* CaSrSiGeN2 (Pm, #6): LDA (remark: doubtful: it includes the strain energy of another functional's geometry) ΔHf -0.93 eV/atom
* Zn2SeTe (I-42d): PET-OMat-S (machine-learned potential) ΔHf -0.58 eV/atom
* Pd2Mg (Pnma, #62): TM (remark: doubtful: it includes the strain energy of another functional's geometry) ΔHf -0.52 eV/atom
* Sn2ZrHfS8 (P2/m, #10): LDA (remark: doubtful: it includes the strain energy of another functional's geometry) ΔHf -1.03 eV/atom
* W3Mo5Ta (Imm2, #44): LDA (remark: doubtful: it includes the strain energy of another functional's geometry) ΔHf -0.04 eV/atom
* NbTaAlLaO8 (P2, #3): PBEsol ΔHf -3.02 eV/atom
* SrBa3LiB3N6 (R-3m, #166): r2SCAN ΔHf -1.24 eV/atom
* MgCa4Te4S (Immm, #71): PBEsol ΔHf -1.55 eV/atom
* PdPt3S8 (R-3m, #166): PET-MAD-S 1.6+D3(BJ) (machine-learned potential) ΔHf -0.49 eV/atom
* Ir5Nb3Ta (Imm2, #44): MACE-MPA-0 (machine-learned potential) ΔHf -0.50 eV/atom
* PtSbAs (P213, #198): rMS-RPBEl (remark: doubtful: it includes the strain energy of another functional's geometry) ΔHf -0.55 eV/atom
* Na2Co2CaBa3N2 (Fmmm, #69): PBEsol ΔHf -0.19 eV/atom
* YMnPdSi2 (I-4m2): optB88-vdW (remark: doubtful: it includes the strain energy of another functional's geometry) ΔHf -0.67 eV/atom
* Cd2BeMgTe4 (Cm, #8): MS1 (remark: doubtful: it includes the strain energy of another functional's geometry) ΔHf -0.54 eV/atom
* AlPd8Fe2 (C2/m, #12): PBEsol ΔHf -0.27 eV/atom
* Bi3Sn4In4Sb (P3m1, #156): PBEsol ΔHf 0.02 eV/atom
* KVCl6 (F-43m): PBEsol ΔHf -1.30 eV/atom
* GeSi8C (Cm): r²SCAN+rVV10 ΔHf 0.11 eV/atom
* CuGe2P3 (Imm2, #44): rev-vdW-DF2 (remark: doubtful: it includes the strain energy of another functional's geometry) ΔHf -0.08 eV/atom
* InIrZrMg (F-43m, #216): PBEsol ΔHf -0.50 eV/atom
* RuTa2N3 (P-62m, #189): HSE06 (remark: doubtful: it includes the strain energy of another functional's geometry) ΔHf -0.80 eV/atom
* ZrMoO5 (C2/c): PBEsol (remark: doubtful: it relaxed to a cell whose proportions differ from the given one's by over 8%) ΔHf -2.55 eV/atom
* Pb2UTeO8 (P21/c, #14): r2SCAN ΔHf -1.97 eV/atom
* Cu2LaAsP (Cmcm, #63): mBEEF (remark: doubtful: it includes the strain energy of another functional's geometry) ΔHf -0.75 eV/atom
* CuLaSrSe3 (P21/m, #11): r2SCAN ΔHf -1.81 eV/atom
* Zr4AuAg (P4/mmm): SG4 (remark: doubtful: it includes the strain energy of another functional's geometry) ΔHf -0.27 eV/atom
* HgS (Pmmn): HSE06 ΔHf -0.15 eV/atom [lab value: HgS (α (cinnabar), P3121): formation enthalpy -58.2 kJ/mol (298 K)]
* Ag2CsBr2Cl (Ama2, #40): r2SCAN ΔHf -1.11 eV/atom
* Al6Zn6YGd2 (Fmmm, #69): MACE-MPA-0 (machine-learned potential) ΔHf -0.41 eV/atom
* TiHfS2Se2 (Pm, #6): PET-OMat-S (machine-learned potential) (remark: doubtful: it includes the strain energy of another functional's geometry) ΔHf -1.31 eV/atom
* AgPd3Te (P21/m, #11): WC (remark: doubtful: it includes the strain energy of another functional's geometry) ΔHf -0.16 eV/atom
* Ti6ZrSi4 (R-3m, #166): LDA (remark: doubtful: it includes the strain energy of another functional's geometry) ΔHf -0.70 eV/atom